Relaxed structures from a DFT study of the reaction O-Co(iPr-amd)* + H2O → O-Co(OH)* + HiPr-amd (co-reactant's ligand exchange; following O-H* + Co(iPr-amd)2 → O-Co(iPr-amd)* + HiPr-amd; the grafted Co is bonded to one O and one OH of the surface; iPr-amd = N,N'-diisopropylacetamidinato) on α-cristobalite SiO2(101) with 4.9 single silanols per nm²

They can include metastable forms and reference structures, such as a clean host or a free molecule. Learned potentials proposed many of the starting structures, and made any amorphous part.

A slab (CoH16O65Si32, net moment 1 μB), relaxed in r2SCAN+rVV10 with the first 40 atoms held:
114
Lattice="12.8567 0 0 -2.0524 12.6918 0 0 0 27.5" pbc="T T F"
H 7.08 2.814 6
H 3.353 5.987 6
H -0.375 9.16 6
H 8.755 12.333 6
H 1.73 0.184 6.474
H 10.859 3.357 6.474
H 7.132 6.53 6.474
H 3.405 9.703 6.474
O 5.86 1.102 7.332
O 2.133 4.275 7.332
O 11.262 7.448 7.332
O 7.535 10.621 7.332
Si 6.589 2.542 7.355
Si 2.862 5.715 7.355
Si -0.866 8.888 7.355
Si 8.264 12.061 7.355
Si 2.254 0.294 7.843
O 9.266 0.518 7.774
Si 11.383 3.467 7.843
O 5.539 3.691 7.774
Si 7.656 6.64 7.843
O 1.812 6.864 7.774
Si 3.929 9.813 7.843
O 10.942 10.037 7.774
O 0 2.816 7.898
O 9.129 5.989 7.898
O 5.402 9.162 7.898
O 1.675 12.335 7.898
Si 5.232 0.017 8.345
O 2.383 1.84 8.29
Si 1.505 3.19 8.345
O 11.512 5.013 8.29
Si 10.634 6.363 8.345
O 7.785 8.186 8.29
Si 6.907 9.536 8.345
O 4.058 11.358 8.29
O 7.806 2.577 8.414
O 4.078 5.75 8.414
O 0.351 8.923 8.414
O 9.48 12.096 8.414
Si 9.112 1.727 8.834
O 10.409 2.681 8.863
Si 5.374 4.894 8.864
O 6.681 5.843 8.862
Si 1.643 8.062 8.854
O 2.953 9.013 8.865
Si 10.774 11.237 8.85
O -0.774 12.188 8.863
O 1.54 3.828 9.823
O 10.646 7.018 9.818
O 6.957 10.118 9.849
O 5.32 0.577 9.875
O 8.947 1.149 10.328
O 1.38 7.481 10.335
O 10.51 10.689 10.341
O 5.17 4.35 10.374
O 1.692 11.585 11.141
O 0.065 2.15 11.2
O 9.12 5.413 11.216
Si 4.563 0.269 11.265
Si 0.871 3.556 11.26
Si 9.971 6.79 11.262
O 5.451 8.485 11.287
Si 6.303 9.853 11.295
O 3.632 1.528 11.616
O -0.146 4.752 11.614
O 8.995 8.021 11.622
O 5.354 11.142 11.594
Si 9.427 1.456 11.837
Si 5.621 4.537 11.925
Si 1.86 7.673 11.869
Si 11.018 10.887 11.864
O 3.336 7.051 12.023
O -0.402 10.193 12.016
O 7.107 3.936 12.133
O 10.854 0.792 12.162
O 9.536 3.019 12.177
O -1.667 12.45 12.243
O 1.95 9.227 12.281
Si 12.419 1.136 12.366
O 2.037 3.509 12.377
Si 8.644 4.36 12.355
O 5.691 6.088 12.369
O 11.133 6.731 12.379
Si 4.843 7.47 12.422
Si 1.116 10.621 12.353
O 5.655 0.108 12.539
O 7.402 9.877 12.475
Si 5.161 12.273 12.701
O 8.287 0.752 12.755
Si 3.354 2.65 12.758
O 4.604 3.671 12.847
Si -0.414 5.869 12.758
O 0.851 6.87 12.847
Si 8.784 9.091 12.824
O 9.969 10.182 12.86
O 1.287 11.41 13.738
O -0.204 1.842 13.816
O 8.839 5.003 13.831
O 4.985 8.157 13.868
H 3.105 0.905 14.136
Co 3.102 11.405 14.093
H 0.689 1.783 14.182
O 3.033 1.873 14.151
O -0.773 5.144 14.167
H 9.743 5.097 14.158
O 5.056 11.651 14.237
H -0.461 4.241 14.3
O 8.726 8.403 14.278
H 4.271 8.716 14.274
H 8.235 7.584 14.389
H 5.538 10.851 14.485
H 2.351 9.44 15.024
O 3.223 9.852 14.974

A slab (CoH16O65Si32, net moment 1 μB), relaxed in r2SCAN+rVV10 with the first 40 atoms held:
114
Lattice="12.8567 0 0 -2.0524 12.6918 0 0 0 27.5" pbc="T T F"
H 7.08 2.814 6
H 3.353 5.987 6
H -0.375 9.16 6
H 8.755 12.333 6
H 1.73 0.184 6.474
H 10.859 3.357 6.474
H 7.132 6.53 6.474
H 3.405 9.703 6.474
O 5.86 1.102 7.332
O 2.133 4.275 7.332
O 11.262 7.448 7.332
O 7.535 10.621 7.332
Si 6.589 2.542 7.355
Si 2.862 5.715 7.355
Si -0.866 8.888 7.355
Si 8.264 12.061 7.355
Si 2.254 0.294 7.843
O 9.266 0.518 7.774
Si 11.383 3.467 7.843
O 5.539 3.691 7.774
Si 7.656 6.64 7.843
O 1.812 6.864 7.774
Si 3.929 9.813 7.843
O 10.942 10.037 7.774
O 0 2.816 7.898
O 9.129 5.989 7.898
O 5.402 9.162 7.898
O 1.675 12.335 7.898
Si 5.232 0.017 8.345
O 2.383 1.84 8.29
Si 1.505 3.19 8.345
O 11.512 5.013 8.29
Si 10.634 6.363 8.345
O 7.785 8.186 8.29
Si 6.907 9.536 8.345
O 4.058 11.358 8.29
O 7.806 2.577 8.414
O 4.078 5.75 8.414
O 0.351 8.923 8.414
O 9.48 12.096 8.414
Si 9.113 1.727 8.833
O 10.409 2.682 8.863
Si 5.374 4.894 8.862
O 6.68 5.844 8.862
Si 1.643 8.062 8.854
O 2.953 9.014 8.864
Si 10.775 11.237 8.851
O -0.774 12.188 8.863
O 1.54 3.831 9.821
O 10.641 7.017 9.82
O 6.955 10.122 9.848
O 5.318 0.579 9.874
O 8.951 1.141 10.325
O 1.39 7.479 10.335
O 10.512 10.689 10.342
O 5.168 4.344 10.369
O 1.692 11.593 11.148
O 0.066 2.157 11.2
O 9.111 5.429 11.232
Si 4.563 0.277 11.266
Si 0.871 3.563 11.258
Si 9.97 6.801 11.268
O 5.446 8.499 11.295
Si 6.3 9.866 11.294
O 3.632 1.536 11.618
O -0.146 4.76 11.611
O 9.002 8.039 11.629
O 5.354 11.158 11.592
Si 9.434 1.46 11.83
Si 5.626 4.533 11.918
Si 1.868 7.675 11.87
Si 11.023 10.892 11.864
O 3.343 7.055 12.037
O -0.398 10.196 12.018
O 7.108 3.924 12.124
O 10.859 0.794 12.163
O 9.545 3.026 12.152
O -1.66 12.456 12.237
O 5.705 6.087 12.349
O 1.956 9.231 12.276
Si 12.424 1.141 12.365
O 2.038 3.519 12.376
Si 8.643 4.357 12.357
O 11.135 6.738 12.382
Si 4.856 7.467 12.424
Si 1.12 10.623 12.356
O 5.657 0.12 12.538
O 7.401 9.895 12.471
Si 5.162 12.29 12.699
O 8.291 0.765 12.754
Si 3.354 2.66 12.758
O 4.605 3.679 12.847
Si -0.411 5.875 12.758
O 0.854 6.876 12.847
Si 8.782 9.112 12.827
O 9.975 10.192 12.865
O 1.294 11.399 13.748
O -0.198 1.844 13.816
O 8.824 4.966 13.845
O 5.022 8.13 13.879
H 3.111 0.921 14.147
Co 3.107 11.397 14.101
H 0.698 1.792 14.176
O 3.025 1.887 14.152
O -0.763 5.149 14.168
H 9.722 5.111 14.168
O 5.056 11.67 14.236
H -0.46 4.244 14.295
O 8.71 8.438 14.288
H 4.32 8.709 14.282
H 8.062 7.746 14.449
H 5.562 10.89 14.498
H 2.397 9.401 15.001
O 3.259 9.832 14.961

A slab (CoH16O65Si32, net moment 3 μB), relaxed in r2SCAN+rVV10 with the first 40 atoms held:
114
Lattice="12.8567 0 0 -2.0524 12.6918 0 0 0 27.5" pbc="T T F"
H 7.08 2.814 6
H 3.353 5.987 6
H -0.375 9.16 6
H 8.755 12.333 6
H 1.73 0.184 6.474
H 10.859 3.357 6.474
H 7.132 6.53 6.474
H 3.405 9.703 6.474
O 5.86 1.102 7.332
O 2.133 4.275 7.332
O 11.262 7.448 7.332
O 7.535 10.621 7.332
Si 6.589 2.542 7.355
Si 2.862 5.715 7.355
Si -0.866 8.888 7.355
Si 8.264 12.061 7.355
Si 2.254 0.294 7.843
O 9.266 0.518 7.774
Si 11.383 3.467 7.843
O 5.539 3.691 7.774
Si 7.656 6.64 7.843
O 1.812 6.864 7.774
Si 3.929 9.813 7.843
O 10.942 10.037 7.774
O 0 2.816 7.898
O 9.129 5.989 7.898
O 5.402 9.162 7.898
O 1.675 12.335 7.898
Si 5.232 0.017 8.345
O 2.383 1.84 8.29
Si 1.505 3.19 8.345
O 11.512 5.013 8.29
Si 10.634 6.363 8.345
O 7.785 8.186 8.29
Si 6.907 9.536 8.345
O 4.058 11.358 8.29
O 7.806 2.577 8.414
O 4.078 5.75 8.414
O 0.351 8.923 8.414
O 9.48 12.096 8.414
Si 9.103 1.719 8.849
Si 5.38 4.894 8.848
O 10.409 2.671 8.865
O 6.681 5.849 8.865
Si 1.648 8.064 8.859
O 2.954 9.016 8.864
Si 10.776 11.24 8.854
O -0.772 12.189 8.865
O 5.256 0.639 9.835
O 1.559 3.81 9.832
O 10.68 7.004 9.823
O 6.919 10.167 9.83
O 8.882 1.148 10.34
O 5.202 4.311 10.346
O 1.446 7.498 10.361
O 10.538 10.707 10.36
O 0.149 2.082 11.222
O 9.255 5.298 11.207
Si 4.649 0.323 11.293
Si 0.897 3.513 11.267
Si 10.03 6.72 11.266
O 5.504 8.492 11.269
Si 6.287 9.91 11.291
O 1.833 11.593 11.256
O -0.141 4.696 11.609
O 9.004 7.908 11.625
O 3.598 1.506 11.677
O 5.277 11.11 11.666
Si 9.427 1.33 11.852
Si 5.718 4.521 11.866
Si 1.935 7.654 11.901
Si 11.071 10.842 11.883
O 10.894 0.68 11.987
O -0.313 10.205 11.986
O 7.186 3.901 12.098
O 3.418 7.042 12.08
O 9.575 2.891 12.249
Si 8.736 4.266 12.349
O 5.809 6.076 12.267
O 5.811 0.385 12.408
Si 12.408 1.087 12.367
O 2.073 3.536 12.392
O 11.192 6.708 12.391
Si 4.949 7.444 12.379
O 2.027 9.197 12.358
O 7.473 9.911 12.388
Si 1.208 10.594 12.39
O -1.66 12.389 12.373
Si 3.421 2.717 12.713
O 8.406 0.572 12.842
O 4.675 3.711 12.813
Si -0.361 5.822 12.755
O 0.918 6.807 12.839
Si 8.779 9.039 12.765
O 10.057 10.028 12.847
Si 5.098 12.251 12.809
O 12.535 1.873 13.776
O 8.942 4.963 13.81
O 1.325 11.3 13.823
O 5.073 8.089 13.862
O 3.222 1.972 14.193
H -0.488 4.119 14.187
H 9.84 4.92 14.166
O -0.693 5.065 14.159
H 5.962 8.255 14.2
O 8.449 8.325 14.189
H 8.717 7.406 14.291
O 4.976 11.623 14.292
H 4.341 10.913 14.422
H 0.174 1.435 14.525
Co 2.588 0.025 14.582
H 2.827 2.493 14.903
O 1.239 0.77 15.561
H 0.833 0.281 16.28

A slab (CoH16O65Si32, net moment 3 μB), relaxed in r2SCAN+rVV10 with the first 40 atoms held:
114
Lattice="12.8567 0 0 -2.0524 12.6918 0 0 0 27.5" pbc="T T F"
H 7.08 2.814 6
H 3.353 5.987 6
H -0.375 9.16 6
H 8.755 12.333 6
H 1.73 0.184 6.474
H 10.859 3.357 6.474
H 7.132 6.53 6.474
H 3.405 9.703 6.474
O 5.86 1.102 7.332
O 2.133 4.275 7.332
O 11.262 7.448 7.332
O 7.535 10.621 7.332
Si 6.589 2.542 7.355
Si 2.862 5.715 7.355
Si -0.866 8.888 7.355
Si 8.264 12.061 7.355
Si 2.254 0.294 7.843
O 9.266 0.518 7.774
Si 11.383 3.467 7.843
O 5.539 3.691 7.774
Si 7.656 6.64 7.843
O 1.812 6.864 7.774
Si 3.929 9.813 7.843
O 10.942 10.037 7.774
O 0 2.816 7.898
O 9.129 5.989 7.898
O 5.402 9.162 7.898
O 1.675 12.335 7.898
Si 5.232 0.017 8.345
O 2.383 1.84 8.29
Si 1.505 3.19 8.345
O 11.512 5.013 8.29
Si 10.634 6.363 8.345
O 7.785 8.186 8.29
Si 6.907 9.536 8.345
O 4.058 11.358 8.29
O 7.806 2.577 8.414
O 4.078 5.75 8.414
O 0.351 8.923 8.414
O 9.48 12.096 8.414
Si 9.107 1.721 8.848
O 10.407 2.677 8.864
Si 5.377 4.889 8.853
O 6.677 5.849 8.864
Si 1.651 8.065 8.856
O 2.955 9.02 8.863
Si 10.78 11.238 8.854
O -0.776 12.194 8.863
O 5.266 0.668 9.815
O 1.526 3.835 9.824
O 10.65 7.011 9.821
O 6.891 10.17 9.833
O 8.93 1.144 10.348
O 5.19 4.29 10.342
O 1.472 7.498 10.359
O 10.579 10.667 10.351
Si 4.552 0.425 11.236
O 9.145 5.395 11.236
O 1.718 11.706 11.201
O 0.056 2.2 11.25
Si 0.854 3.61 11.269
Si 9.963 6.792 11.258
O 5.45 8.551 11.324
Si 6.245 9.959 11.294
O 3.543 1.646 11.541
O -0.151 4.83 11.597
O 8.968 8.021 11.583
O 5.242 11.182 11.649
Si 9.415 1.402 11.871
Si 5.65 4.509 11.881
Si 1.92 7.735 11.901
Si 11.072 10.886 11.882
O 7.127 3.915 12.147
O -0.32 10.269 12.116
O 10.868 0.774 12.158
O 9.531 2.972 12.209
O 5.756 6.082 12.216
O 3.383 7.111 12.185
O -1.666 12.457 12.238
O 2.044 9.301 12.26
O 5.716 0.469 12.369
Si 12.421 1.144 12.384
O 2.01 3.615 12.403
Si 8.668 4.329 12.367
O 11.116 6.792 12.392
Si 4.937 7.456 12.413
O 7.422 10.002 12.402
Si 1.219 10.699 12.392
Si 3.326 2.727 12.73
Si -0.405 5.948 12.745
Si 8.742 9.13 12.744
Si 5.014 12.369 12.719
O 8.341 0.651 12.828
O 4.599 3.723 12.83
O 0.851 6.96 12.839
O 10.015 10.12 12.843
O 8.905 4.984 13.838
O 1.519 11.409 13.795
O -0.198 1.803 13.853
O 5.189 8.032 13.916
O 3 1.936 14.115
H 3.292 1.015 14.175
H 0.708 1.757 14.188
H 9.813 4.948 14.17
O -0.763 5.225 14.16
H 6.115 8.088 14.194
O 8.373 8.403 14.155
O 4.69 11.749 14.22
H -0.322 4.397 14.371
H 8.812 7.574 14.369
H 5.392 11.324 14.725
Co 2.9 10.772 14.841
H 4.072 8.848 15.516
O 3.678 9.625 15.928
